According to HSE06-D3(BJ) on r²SCAN+rVV10 geometries, a parallel bilayer of MgBr2 on GaSe in AbbA CaB stacking (sites lettered from the bottom, anions in capitals, strained to a common lattice) (remark: not checked against measurements) has a ΔV (top vacuum − bottom vacuum) of 94.9 mV.
According to rev-vdW-DF2, a bilayer of GaSe-type GaInS2 (S-Ga-In-S from the bottom) on PtSe2 midway between AbC AbbA and AbC BccB stacking (stacking order: bottom → top, anions: uppercase, in-plane lattices: strained to match) (remark: not checked against measurements) has a ΔV (top vacuum − bottom vacuum) of -266.4 mV.
At the rev-vdW-DF2 level, a HfSe2-supported ZrSSe layer (S-Zr-Se upward) in AbC BaC registry (stacking order: bottom → top, anions: uppercase, in-plane lattices: strained to match) (remark: not checked against measurements) shows a ΔV (top vacuum − bottom vacuum) of -106.6 mV, a wavenumber of the rigid-layer shear mode of 13.3 1/cm and a rigid-layer LBM frequency of 31.7 1/cm.
According to optB86b-vdW, a HfSe2-supported SnSSe layer (S-Sn-Se upward) in AbC CaB registry (stacking order: bottom → top, anions: uppercase, in-plane lattices: strained to match) (remark: not checked against measurements) has a ΔV (top vacuum − bottom vacuum) of 351.4 mV.
According to HSE06-D3(BJ) on r²SCAN+rVV10 geometries, a bilayer of GaSe-type Ga2SSe (Se-Ga-Ga-S from the bottom) on GaSe in AbbA BaaB stacking (stacking order: bottom → top, anions: uppercase, in-plane lattices: strained to match) (remark: not checked against measurements) has a ΔV (top vacuum − bottom vacuum) of -214.9 mV.
According to optB86b-vdW, a bilayer of BiTeI (Te-Bi-I from the bottom) in AbC BcA stacking (stacking order: bottom → top, anions: uppercase) (remark: not checked against measurements) has a ΔV (top vacuum − bottom vacuum) of -778.7 mV, a wavenumber of the rigid-layer shear mode of 10.5 1/cm and a rigid-layer LBM frequency of 21.6 1/cm.
According to HSE06-D3(BJ) on r²SCAN+rVV10 geometries, an antiparallel bilayer of H-WTe2 on HfS2 midway between AbC AcA and AbC BaB stacking (stacking order: bottom → top, anions: uppercase, in-plane lattices: strained to match) (remark: not checked against measurements; rough, as the gap is nearly or fully closed) has a ΔV (top vacuum − bottom vacuum) of 35.1 mV.